First-principles data

hexagonal Ru (ruthenium) [P63/mmc], cleavage along the (11-22) plane, cut between atomic planes 1.14 Å apart
functional: RPBE on rescaled r2SCAN geometries
remark: not checked against measurements
work of cleavage into two relaxed (1×1) surfaces: 5.83 J/m²
unrelaxed work of separation (both surfaces combined): 6.10 J/m²
maximum traction under rigid separation (estimated at the r2SCAN peak-traction opening): 38.9 GPa

cubic CdS (cadmium sulfide) [F-43m], cleavage along the (110) plane, cut between atomic planes 2.08 Å apart, with Cd and S outermost on both sides
functional: HSE06 on r2SCAN geometries
remark: not checked against measurements
work of cleavage into two relaxed (1×1) surfaces: 0.814 J/m²

CuAl2 [I4/mcm], cleavage on the (101) plane, C16 structure, cut between atomic planes 1.20 Å apart, with Al outermost on both sides
functional: PBEsol on rescaled r2SCAN geometries
remark: not checked against measurements
work of cleavage into two relaxed (1×1) surfaces: 2.65 J/m²
unrelaxed work of separation (both surfaces combined): 2.72 J/m²
maximum traction under rigid separation (estimated at the r2SCAN peak-traction opening): 16.6 GPa

Cu [Fm-3m], cleavage through a sheet of Cr on Cu sites in the (100) plane, 3.92 Cr per nm² or 1 per 4 primitive cells of the plane, neutral cell, cut between atomic planes 1.79 Å apart
functional: r2SCAN+rVV10 on r2SCAN geometries
remark: not checked against measurements
relaxed work of separation W_sep (both surfaces combined): 3.97 J/m²

cubic Cu3 Pd1 [Pm-3m], cleavage along the (100) plane, L12 structure, cut between atomic planes 1.84 Å apart, with Cu outermost on one side and Cu and Pd on the other
functional: r2SCAN+rVV10 on r2SCAN geometries
remark: not checked against measurements
work of cleavage into two relaxed (1×1) surfaces: 4.09 J/m²
unrelaxed work of separation (both surfaces combined): 4.15 J/m²
maximum traction under rigid separation (estimated at the r2SCAN peak-traction opening): 25.4 GPa

SrF2 [Fm-3m], cleavage on the (111) plane, fluorite-type structure, cut between atomic planes 1.67 Å apart, with F outermost on both sides
functional: r2SCAN+rVV10 on r2SCAN geometries
remark: not checked against measurements
work of cleavage into two relaxed (1×1) surfaces: 1.075 J/m²
unrelaxed work of separation (both surfaces combined): 1.086 J/m²
maximum traction under rigid separation (estimated at the r2SCAN peak-traction opening): 8.70 GPa

cubic Rh (rhodium) [Fm-3m], brittle cleavage along a (111) sheet of Sn solutes occupying Rh lattice sites, 4.0 Sn per nm² or 1 per 4 primitive cells of the plane, neutral cell, cut between atomic planes 2.19 Å apart
functional: RPBE on rescaled r2SCAN geometries
remark: not checked against measurements
relaxed work of separation W_sep (both surfaces combined): 2.95 J/m²

cubic BP (boron phosphide) [F-43m], cleavage along the (110) plane, cut between atomic planes 1.60 Å apart, with B and P outermost on both sides
functional: HSE06 on r2SCAN geometries
remark: not checked against measurements
work of cleavage into two relaxed (1×1) surfaces: 4.31 J/m²

Fe [Im-3m], cleavage through a sheet of interstitial H in the (100) plane, 3.22 H per nm² or 1 per 4 primitive cells of the plane, neutral cell, cut between atomic planes 1.39 Å apart
functional: RPBE on rescaled PBEsol geometries
remark: not checked against measurements
relaxed work of separation W_sep (both surfaces combined): 4.16 J/m²

TaC [Fm-3m], cleavage on the (111) plane, cut between atomic planes 1.29 Å apart, with C outermost on one side and Ta on the other
functional: RPBE on rescaled r2SCAN geometries
remark: not checked against measurements; may be of another magnetic state; may depend on the slab's thickness
work of cleavage into two relaxed (1×1) surfaces: 7.64 J/m²

cubic SrO (strontium oxide) [Fm-3m], cleavage along the (111) plane, cut between atomic planes 1.49 Å apart, with Sr outermost on one side and O on the other
functional: r2SCAN+rVV10 on r2SCAN geometries
remark: not checked against measurements; may depend on the slab's thickness
work of cleavage into two relaxed (1×1) surfaces: 7.14 J/m²
unrelaxed work of separation (both surfaces combined): 8.15 J/m²

hexagonal Co (cobalt) [P63/mmc], brittle cleavage along a (0001) sheet of Pt solutes occupying Co lattice sites, 4.78 Pt per nm² or 1 per 4 primitive cells of the plane, neutral cell, cut between atomic planes 1.98 Å apart
functional: DFT (PBEsol)
remark: not checked against measurements
relaxed work of separation W_sep (both surfaces combined): 4.61 J/m²